Calculated properties

BiGeTe₃ [R3̄] by G0W0 with spin-orbit coupling => theoretical band gap Eg 0.4 eV